Computed values

crystal	symmetry	system	theory	remark	result
wurtzite GaN	-	oxygen interstitial (O_i), uncharged defects, concentration 1×10^20 cm^-3	PBEsol (partly with r²SCAN force constants) + T-matrix and Boltzmann transport	the same calculation in r2SCAN missed its lab check; rough, as an atom is too loosely held to be harmonic	mean defect scattering rate of 1 THz phonons 0.61 ns⁻¹; mean defect scattering rate of 1.5 THz phonons 4.4 ns⁻¹; mean defect scattering rate of 2 THz phonons 25 ns⁻¹; mean defect scattering rate of 3 THz phonons 140 ns⁻¹; mean defect scattering rate of 4 THz phonons 52 ns⁻¹; mean defect scattering rate of 6 THz phonons 42 ns⁻¹
monoclinic HfO2	P21/c	vacancy of Hf next to interstitial Li, in its lowest form at each charge	HSE06 hybrid DFT	not checked against measurements	lowest principal value of the force dipole tensor at defect charge q = -1, Fermi level at the top of the valence band (positive when it dilates the crystal) -6.2 eV; middle principal elastic dipole moment at charge -1, Fermi level at VBM (sign convention: positive expands the crystal) -1.2 eV; maximum eigenvalue of the elastic dipole tensor Pij for q = -1 and EF = E_VBM (positive = expansive) 9.5 eV
the reaction Hf(NH2)Cl2* → Hf(NH2)Cl* + Cl* on Hf/N-terminated HfN(100)	-	-	optB88-vdW//rev-vdW-DF2	the same calculation in rev-vdW-DF2 missed its lab check	forward activation barrier from the adsorbed reactant 0.27 eV
H-terminated Si(100)-(2×1), one H per dimer atom	-	etch step (*Si)2(*SiH)SiH + NH3(g) → (*Si)(*SiH)SiH(NH2) + *SiH (NH3 breaking the Si-Si back bond), periodic surface cell, 1.18 nm² in area	transition-state theory on RPBE//r²SCAN+rVV10	r2SCAN+rVV10 missed its lab check on barriers; a higher saddle may lie on the way	log10 of the rate per vacant site in s⁻¹ for barrier crossing from the gas phase, 1 Torr and 25 °C -24.6; log10 of the rate per vacant site in s⁻¹ for barrier crossing from the gas phase, 1 Torr and 250 °C -13.1; log10 of the rate per vacant site in s⁻¹ for barrier crossing from the gas phase, 1 Torr and 600 °C -6.8
F2 on clean W(110)	-	coverage 0.88 per nm², reacted: split into 2 × F (on W), 1 F-F bond opened	vdW-DF2	the same calculation in r2SCAN+rVV10 missed its lab check	reactive adsorption energy E_ads vs. gas-phase adsorbate (more negative = stronger binding) -7.93 eV
gaseous Hdmamp	-	name: 1-dimethylamino-2-methyl-2-propanol	binary-encounter-Bethe (BEB) theory on Hartree-Fock orbitals with an ωB97M-V threshold	not checked against measurements	electron energy at the peak of the ionisation cross section 80 eV
initially clean Al(111) after adsorption of 4.8 S atoms per nm²	-	removal of one surface atom as Al(g), periodic surface cell, 0.83 nm² in area	RPBE//r²SCAN+rVV10	not checked against measurements; an upper bound	lowest-energy removal cost among the sites examined, any ligands taken off the surface 3.56 eV
(0001)-oriented wurtzite Al0.75Sc0.25N between short-circuited tantalum-terminated TaC(111) electrodes	-	tFE = 8 cation layers, ordered alloy (minority-cation zigzag chains), B1-TaC strained to match the FE, single domain, abrupt electrode/FE interfaces	LDA on r²SCAN+rVV10 geometries	the same calculation in r2SCAN+rVV10 missed its lab check; includes any change in the interface's bonding	electron barrier change ΔΦn upon polarization switching (away from the electrode minus toward it) 0.82 eV
cubic TiSrO3	Pm-3m, No. 221	substitutional tantalum impurity at the titanium site (Ta_Ti)	r²SCAN with HSE06 band edges + a hydrogenic model with r²SCAN's band mass	spin-orbit coupling matters here, and is left out; less sure for a partly filled d or f shell; the host's gap is unsure; this method missed its lab check	transition level ε(0/+1) measured from the VBM 3.33 eV; transition level ε(0/+1) measured down from the CBM 0.00 eV
Al/Rh-terminated RhAl(110) with adsorbed Rh(C2H5)	-	-	r²SCAN+rVV10//rev-vdW-DF2	the same calculation in rev-vdW-DF2 missed its lab check	formation energy w.r.t. Rh(s) + CH4(g) + H2(g) 1.92 eV
CuAu-I AlGaAs2	-	tantalum interstitial (Ta_i), chemically ordered alloy	HSE06 hybrid DFT	a lower state may be missing; this method missed its lab check on levels	E_ZPL (electron capture, initial charge +2) 0.94 eV; relaxation energy for electron capture in charge state +2 0.18 eV; mean phonon energy ħω for electron capture at q = +2 25 meV; lower bound on the Huang–Rhys factor S for electron capture in charge state +2 7.0; classical ΔEb for nonradiative electron capture at charge +2 0.83 eV; PL peak position for radiative electron capture by the +2 charge state 0.76 eV
surface dissociation step C2H2(ad) → 2 CH(ad) on iridium(111)	-	-	RPBE//rev-vdW-DF2	-	forward activation barrier from the adsorbed reactant 0.66 eV; TS energy vs. gas-phase reactant -1.65 eV
4H-SiC	P63mc	N on C's site next to interstitial O, 4H polytype, charge +1, Cs symmetry, local vibrational mode: the highest of 2, an asymmetric C-O-Si stretch	PBEsol at r²SCAN's lattice	-	harmonic frequency ω 1236 1/cm
amorphous indium gallium zinc oxide with an atomic ratio of In:Ga:Zn = 2:1:3	-	O atom (bonded to 3 Zn; 1.40 Å from the defect) at interstitial H (charge -1; as a hydroxyl; nearest metals Zn at 2.4 Å, Zn at 2.5 Å, In at 2.6 Å, In at 2.6 Å and In at 2.7 Å)	r2SCAN meta-GGA	not checked against measurements; a learned potential made the glass; metals trap two of the electrons, and in HSE06 such forms are almost never as stable as charge +1; includes a lasting rearrangement of the glass; without the cell's charged background, about 0.2 eV higher per unit of positive charge; with the core hole its sign may differ	initial-state O 1s core-level binding energy shift relative to the O average in the defect-free film -0.26 eV; ΔEB(O 1s, initial state) with respect to the same site in the defect-free cell -0.11 eV
gaseous SiClI	-	name: chloroiodosilylene	r²SCAN-D4//ωB97X-D3(BJ)	this method's mean absolute error is over its lab check's limit	VIE 9.15 eV
surface reaction SiH2OC(CF3)(CHC(CF3)(O))(ads) → hfac(ads) + SiH2(ads) on Rh(111)	-	hfac: hexafluoroacetylacetonate	harmonic transition-state theory on optB88-vdW//rev-vdW-DF2	the same calculation in rev-vdW-DF2 missed its lab check on barriers; a bond is so stretched that an adsorbate may be little more than its pieces; only an estimate, as no saddle converged; a reactant or product has no intact minimum	log10 of the reverse rate constant in s⁻¹ at 300 °C, per site at unit coverages 3.4
amorphous indium gallium zinc oxide with an atomic ratio of In:Ga:Zn = 1:3:2	-	O atom (bonded to 4 Zn; 2.37 Å from the defect) at an O vacancy holding one H (charge -1; as H on metal; the missing O was bonded to 1 In, 1 Ga and 2 Zn; nearest metals Zn at 1.4 Å, Ga at 1.6 Å, Zn at 2.3 Å, In at 2.4 Å and Ga at 3.4 Å)	HSE06 on r²SCAN geometries	such values missed their lab check; a learned potential made the glass; it may ionize in a larger cell; metals trap two of the electrons, and in HSE06 such forms are almost never as stable as charge +1; the sign means little, as η is near 1	¹⁷O NMR quadrupolar coupling parameter C_Q 2.97 MHz
decomposition of chemisorbed or physisorbed CHNH2 to surface-bound CHNH and H on Al/Ni-terminated NiAl(110)	-	-	RPBE//rev-vdW-DF2	-	forward activation barrier from the adsorbed reactant 1.09 eV
dissociative electron attachment to gas-phase CF3CH2I yielding F⁻ and CH2ICF2	-	parent molecule: 1,1,1-trifluoro-2-iodoethane	ωB97M-V//ωB97X-D3(BJ)	not checked against measurements	thermochemical reaction threshold ΔE(0 K) 1.89 eV
gas-phase dissociative ionization e⁻ + EtCOMe → CH3C(O)CH2 + CH3⁺ + 2 e⁻	-	parent molecule: 2-butanone	CCSD(T)//ωB97X-D3(BJ)	-	thermochemical reaction threshold ΔE(0 K) 13.39 eV
reaction cyclo[C(C)CCHC(CC)CHCH]* → CCHC(CC)CHCHCC* on Ru(0001) precovered with 9.8 O per nm²	-	slab area 1.02 × 10⁻¹⁴ cm² per cell	harmonic transition-state theory on r²SCAN+rVV10//rev-vdW-DF2	the same calculation in rev-vdW-DF2 missed its lab check on clean surfaces' barriers; the layer rearranges into a higher form than its reference, and a lower one may exist	log10(k1/s⁻¹), forward step, T = 200 °C 0.8; log10(k1/s⁻¹), forward step, T = 300 °C 3.1; log10(k1/s⁻¹), forward step, T = 400 °C 4.8
bare C54-TiSi2(001) slab	-	reaction Ru(cymene)(chd) → Ru(cymene)* + chd* (with further changes of bonds; Ru(cymene)(chd) = (1,3-cyclohexadiene)(p-cymene)ruthenium), supercell area 1.57 nm², p_gas = 10 Pa	transition-state theory on r²SCAN+rVV10	this method missed its lab check on sticking probabilities; a higher saddle may lie on the way; crowded by its periodic images; other bonds change too; the adsorbed molecule has a nearly broken bond; the slab has a lower form; with estimated vibrations	log10 of net reaction events per site per second at 150 °C, disregarding competing reactions 4.1; log10 of net reaction events per site per second at 250 °C, disregarding competing reactions 4.1; log10 of net reaction events per site per second at 350 °C, disregarding competing reactions 4.1; log10 of net reaction events per site per second at 450 °C, disregarding competing reactions 4.0
vitreous Al2SiO5	-	one He atom, most favorable site in one cell, center to nearest glass atom 2.63 Å before insertion, shortest contact after insertion 2.65 Å for He–O	r²SCAN+rVV10	not checked against measurements; a learned potential made the glass	dissolution energy (referenced to the free gas, negative if favorable) -0.01 eV; zero-point energy (ZPE) contribution to the energy of solution 0.03 eV
aqueous-phase Zr–O bond scission in the ZrO2 cluster model Zr(OH)3-OZr(OH)3 by HO2⁻ without O–O cleavage in the anion	-	pathway other than the lowest located, new ligand first coordinates at the metal center, 3 additional waters treated explicitly, 1 molar etchant	PBE0-D3(BJ)/SMD//B3LYP-D4	this method missed its lab check; the metal has fewer neighbors than in many solids, so may react far more easily than its film; the metal may hold too few waters; ωB97M-V's barriers on metals are below measured ones; forms with a further bridge, which can be much lower, were left out	activation free energy at 25 °C (largest rise from the reactants or any earlier minimum) 43.3 kJ/mol
the aqueous oxidation of the Ge-H bond of GeF3-H by H2O2	-	3 further explicit waters, etchant at 1 mol/L, multistep oxidation	ωB97M-V/SMD//B3LYP-D4	this method missed its lab check	relative electronic energy of the pre-reactive complex (separated reactants set to zero) -12.5 kJ/mol; electronic energy of the first transition state relative to the separated reactants (2 Ge-O bonds form) 3.4 kJ/mol; electronic energy of adduct IM1 with respect to the separated reactants -49.4 kJ/mol; Eel(TS2, H transfer) − Eel(separated reactants) -24.4 kJ/mol; ΔE_elec of INT2 (adduct) vs. separated reactants -24.8 kJ/mol; electronic energy of the product complex relative to the isolated reactants -448.0 kJ/mol
gas-phase dissociation GaMe(NiPr2)⁺ → Ga(NiPr2) + CH3⁺	-	-	ωB97M-V//ωB97X-D3(BJ)	not checked against measurements	dissociation energy at 0 K 5.32 eV
w-Al0.67Sc0.33N:(Ti,C) with Ti substituting 4.17% of cations and C substituting 4.17% of anions	-	σ = 0, monodomain, single SQS configuration, Al30Sc16Ti2C2N46	HSE06 hybrid DFT	not checked against measurements	piezoelectric tensor component e33 2.70 C/m²; piezoelectric tensor component e31 -0.72 C/m²; piezoelectric tensor component e15 -0.20 C/m²; e31,f -2.55 C/m²
amorphous indium gallium zinc oxide with an atomic ratio of In:Ga:Zn = 1:2:1	-	Zn atom (bonded to 4 O at 1.86 to 2.15 Å), quenched, defect-free, sample ID 3	r2SCAN meta-GGA	such values missed their lab check; a learned potential made the glass; the sign means little, as η is near 1	⁶⁷Zn quadrupolar coupling constant C_Q -40.8 MHz; quadrupole asymmetry parameter η 0.97
aqueous scission of the germanium–silicon bond in Ge(SiH3)(OH)2-SiH3 (a molecular model for SiGe) by HF in the presence of H3O⁺	-	associative reaction path, 1 M etchant as a preformed complex, 3 added explicit waters	PBE0-D3(BJ)/SMD//B3LYP-D4	this method missed its lab check; in ωB97M-V/SMD it lies below a neighboring minimum, so is no barrier from that side	ΔG_TS2 (Ge-Si breaking + H transfer, T = 25 °C, relative to the free reactants) 156.4 kJ/mol; ΔG(TS3, 2 H transfers) vs. separated reactants at 25 °C 150.0 kJ/mol
gaseous ZrCl4(thf)⁻	-	doublet, anion of: tetrachloro(tetrahydrofuran)zirconium	ωB97X-D3(BJ)	-	Hirshfeld partial charge on zirconium 0.33 e; minimum Hirshfeld charge on a single Cl atom -0.38 e; highest Hirshfeld charge on any Cl atom -0.33 e; Hirshfeld charge on the tetrahydrofuran ligand 0.07 e; Hirshfeld spin density on Zr 0.79; minimum Cl atomic spin population (Hirshfeld) 0.02
CH3C* on Si-terminated tetragonal WSi2(112)	-	slab area 1.24 × 10⁻¹⁴ cm² per cell	rev-vdW-DF2	the surface itself rearranges	work function for an areal density of 5.6 adsorbates per nm² 3.86 eV; average Bader charge per adsorbate at a coverage of 5.6 nm⁻² -1.72 e; work function for an areal density of 6.4 adsorbates per nm² 3.85 eV; average Bader charge per adsorbate at a coverage of 6.4 nm⁻² -1.71 e; work function for an areal density of 8.0 adsorbates per nm² 3.86 eV; average Bader charge per adsorbate at a coverage of 8.0 nm⁻² -1.70 e
gas-phase reaction Hf(tBu)Cl3 → HfHCl3 + Me2C=CH2	-	-	CCSD(T)//PBE0-D3(BJ)	not checked against measurements	HTS − H_reactants at 298 K, single step 132.1 kJ/mol